GaInBa2O5 (Imma) was studied in r²SCAN, where its rms atomic displacement of barium per Cartesian direction at 0 K equals 0.037 angstrom, its rms atomic displacement of indium per Cartesian direction at 0 K equals 0.033 angstrom, its rms atomic displacement of gallium per Cartesian direction at 0 K equals 0.036 angstrom and its rms atomic displacement of oxygen per Cartesian direction at 0 K equals 0.064 angstrom.
LiP5 (Pna2_1) was studied in r²SCAN, where its rms atomic displacement of lithium per Cartesian direction at 0 K equals 0.124 angstrom and its rms atomic displacement of phosphorus per Cartesian direction at 0 K equals 0.052 angstrom.
ordered Ba0.5Sr0.5ZnOSe (P3m1) was studied in r²SCAN, where its rms atomic displacement of barium per Cartesian direction at 0 K equals 0.039 angstrom, its rms atomic displacement of strontium per Cartesian direction at 0 K equals 0.043 angstrom, its rms atomic displacement of zinc per Cartesian direction at 0 K equals 0.048 angstrom, its rms atomic displacement of oxygen per Cartesian direction at 0 K equals 0.060 angstrom and its rms atomic displacement of selenium per Cartesian direction at 0 K equals 0.043 angstrom.
Y2GeO4(CO3) (P-1) was studied in r²SCAN, where its rms atomic displacement of yttrium per Cartesian direction at 0 K equals 0.036 angstrom, its rms atomic displacement of germanium per Cartesian direction at 0 K equals 0.034 angstrom, its rms atomic displacement of carbon per Cartesian direction at 0 K equals 0.050 angstrom and its rms atomic displacement of oxygen per Cartesian direction at 0 K equals 0.057 angstrom.
Within r²SCAN, LiPdIn2 (Fm-3m) is found to have an rms atomic displacement of lithium per Cartesian direction at 0 K of 0.093 angstrom, an rms atomic displacement of palladium per Cartesian direction at 0 K of 0.045 angstrom and an rms atomic displacement of indium per Cartesian direction at 0 K of 0.041 angstrom.
α-Tb2S3 was studied in r²SCAN, where its rms atomic displacement of terbium per Cartesian direction at 0 K equals 0.034 angstrom and its rms atomic displacement of sulfur per Cartesian direction at 0 K equals 0.050 angstrom.
BaFeTeO6 (P312) was studied in r2SCAN+U (remark: Force constants that were fitted to randomly displaced supercells do give a clearly imaginary mode, which these waves may have missed), where its rms atomic displacement of barium per Cartesian direction at 0 K equals 0.039 angstrom, its rms atomic displacement of iron per Cartesian direction at 0 K equals 0.039 angstrom, its rms atomic displacement of tellurium per Cartesian direction at 0 K equals 0.032 angstrom and its rms atomic displacement of oxygen per Cartesian direction at 0 K equals 0.059 angstrom.
CuZn2P2O8 (P-1) was studied in r²SCAN, where its rms atomic displacement of copper per Cartesian direction at 0 K equals 0.042 angstrom, its rms atomic displacement of zinc per Cartesian direction at 0 K equals 0.043 angstrom, its rms atomic displacement of phosphorus per Cartesian direction at 0 K equals 0.039 angstrom and its rms atomic displacement of oxygen per Cartesian direction at 0 K equals 0.056 angstrom.
Within r²SCAN, CsCl-type CoSi (Pm-3m) is found to have an rms atomic displacement of cobalt per Cartesian direction at 0 K of 0.038 angstrom and an rms atomic displacement of silicon per Cartesian direction at 0 K of 0.046 angstrom.
α-Ni2P2O7 (P21/c) was studied in r2SCAN+U, where its rms atomic displacement of nickel per Cartesian direction at 0 K equals 0.040 angstrom, its rms atomic displacement of phosphorus per Cartesian direction at 0 K equals 0.038 angstrom and its rms atomic displacement of oxygen per Cartesian direction at 0 K equals 0.056 angstrom.
Ga6Ta10N (P-31m) was studied in r²SCAN, where its rms atomic displacement of tantalum per Cartesian direction at 0 K equals 0.028 angstrom, its rms atomic displacement of gallium per Cartesian direction at 0 K equals 0.037 angstrom and its rms atomic displacement of nitrogen per Cartesian direction at 0 K equals 0.052 angstrom.
Within r2SCAN+rVV10, CuIn3Sb2Te2 (P-4m2) is found to have an rms atomic displacement of copper per Cartesian direction at 0 K of 0.054 angstrom, an rms atomic displacement of indium per Cartesian direction at 0 K of 0.044 angstrom, an rms atomic displacement of antimony per Cartesian direction at 0 K of 0.041 angstrom and an rms atomic displacement of tellurium per Cartesian direction at 0 K of 0.040 angstrom.
Within r2SCAN+rVV10, MgCa4Se5 (R-3m) is found to have an rms atomic displacement of calcium per Cartesian direction at 0 K of 0.051 angstrom, an rms atomic displacement of magnesium per Cartesian direction at 0 K of 0.065 angstrom and an rms atomic displacement of selenium per Cartesian direction at 0 K of 0.043 angstrom.
Within r²SCAN, BaZnCO3F2 (P6_3/m) is found to have an rms atomic displacement of barium per Cartesian direction at 0 K of 0.039 angstrom, an rms atomic displacement of zinc per Cartesian direction at 0 K of 0.043 angstrom, an rms atomic displacement of carbon per Cartesian direction at 0 K of 0.051 angstrom, an rms atomic displacement of oxygen per Cartesian direction at 0 K of 0.060 angstrom and an rms atomic displacement of fluorine per Cartesian direction at 0 K of 0.068 angstrom.
rocksalt NaBr was studied in r2SCAN+rVV10, where its rms atomic displacement of sodium per Cartesian direction at 0 K equals 0.074 angstrom and its rms atomic displacement of bromine per Cartesian direction at 0 K equals 0.052 angstrom.
Within r²SCAN, Fe2Nd2O3Se2 (I4/mmm) is found to have an rms atomic displacement of neodymium per Cartesian direction at 0 K of 0.033 angstrom, an rms atomic displacement of iron per Cartesian direction at 0 K of 0.049 angstrom, an rms atomic displacement of oxygen per Cartesian direction at 0 K of 0.058 angstrom and an rms atomic displacement of selenium per Cartesian direction at 0 K of 0.043 angstrom.
Within r²SCAN, ZrYSr2O6 (P2_1/c) is found to have an rms atomic displacement of strontium per Cartesian direction at 0 K of 0.044 angstrom, an rms atomic displacement of yttrium per Cartesian direction at 0 K of 0.037 angstrom, an rms atomic displacement of zirconium per Cartesian direction at 0 K of 0.040 angstrom and an rms atomic displacement of oxygen per Cartesian direction at 0 K of 0.065 angstrom.
CaFe2O4-type La2BaO4 was studied in r²SCAN, where its rms atomic displacement of barium per Cartesian direction at 0 K equals 0.038 angstrom, its rms atomic displacement of lanthanum per Cartesian direction at 0 K equals 0.033 angstrom and its rms atomic displacement of oxygen per Cartesian direction at 0 K equals 0.065 angstrom.
NiNaF3 (Pnma) was studied in r2SCAN+U, where its rms atomic displacement of sodium per Cartesian direction at 0 K equals 0.067 angstrom, its rms atomic displacement of nickel per Cartesian direction at 0 K equals 0.040 angstrom and its rms atomic displacement of fluorine per Cartesian direction at 0 K equals 0.063 angstrom.
C12H12Ag2CoN8 (P-42_1c) was studied in r2SCAN+rVV10, where its rms atomic displacement of silver per Cartesian direction at 0 K equals 0.048 angstrom, its rms atomic displacement of cobalt per Cartesian direction at 0 K equals 0.045 angstrom, its rms atomic displacement of carbon per Cartesian direction at 0 K equals 0.068 angstrom, its rms atomic displacement of nitrogen per Cartesian direction at 0 K equals 0.065 angstrom and its rms atomic displacement of hydrogen per Cartesian direction at 0 K equals 0.142 angstrom.
Within r2SCAN+U, VCrSr2O6 (Fm-3m) is found to have an rms atomic displacement of strontium per Cartesian direction at 0 K of 0.040 angstrom, an rms atomic displacement of chromium per Cartesian direction at 0 K of 0.035 angstrom, an rms atomic displacement of vanadium per Cartesian direction at 0 K of 0.036 angstrom and an rms atomic displacement of oxygen per Cartesian direction at 0 K of 0.057 angstrom.
Within r2SCAN+rVV10, alpha-SrBr2 is found to have an rms atomic displacement of strontium per Cartesian direction at 0 K of 0.048 angstrom and an rms atomic displacement of bromine per Cartesian direction at 0 K of 0.051 angstrom.
Within r²SCAN, Sc2Ba3O5Te (P4/mmm) is found to have an rms atomic displacement of barium per Cartesian direction at 0 K of 0.038 angstrom, an rms atomic displacement of scandium per Cartesian direction at 0 K of 0.040 angstrom, an rms atomic displacement of oxygen per Cartesian direction at 0 K of 0.062 angstrom and an rms atomic displacement of tellurium per Cartesian direction at 0 K of 0.040 angstrom.
Within r²SCAN, rocksalt YN (Fm-3m) is found to have an rms atomic displacement of yttrium per Cartesian direction at 0 K of 0.034 angstrom and an rms atomic displacement of nitrogen per Cartesian direction at 0 K of 0.056 angstrom.